Computed values

1. antimony selenide bromide in No. 62: r2SCAN+rVV10 bulk modulus divided by modulus of rigidity 2.18, longitudinal acoustic velocity 2.57 km s⁻¹, sound velocity vT (shear mode) 1.37 km s⁻¹, vm 1.53 km s⁻¹, Debye characteristic temperature 149 K, minimum lattice contribution to the thermal conductivity 0.31 W m-1 K-1
2. PtAgF6 in No. 2: DFT-r2SCAN hole effective mass at 25° from the c* axis 2.3 m0, effective mass of holes at 31° to the bc-plane normal 3.6 m0, m* of holes at 30° from the a-axis 4.2 m0
3. PuRbCsO3 in No. 15: r2SCAN shifted to the HSE06 gap direct absorption onset at α = 1 μm⁻¹ 2.96 eV, computed E_onset − Eg 0.05 eV, direct absorption onset at α = 10 μm⁻¹ 3.39 eV, α_direct at λ = 589 nm 0.00 per μm, ideal solar conversion efficiency of a 0.5 micron thick PV cell without phonon-assisted absorption 4.7 %
4. AuAs2 in No. 15: DFT-r2SCAN E_f -0.04 eV/atom
5. Ga5CuIr6 in No. 65: DFT-r2SCAN second-order elastic constant C11 392 GPa, second-order elastic constant C12 170 GPa, second-order elastic constant C13 195 GPa, second-order elastic constant C22 388 GPa, second-order elastic constant C23 190 GPa, second-order elastic constant C33 363 GPa
6. Pd6Ge2Si in No. 189: DFT-r2SCAN silicon 3p occupation number per atom 2.7, occupied Si 3p band centre relative to EF -4.65 eV
7. Ba6P3Br2Cl in P-3m1: r2SCAN+rVV10 computed direct band gap 1.37 eV
8. LaPdBi2 in I4/mmm: r2SCAN+rVV10 optical reflectivity R at 450 nm 46 %, optical reflectivity R at 550 nm 50 %, optical reflectivity R at 633 nm 54 %, optical reflectivity R at 650 nm 54 %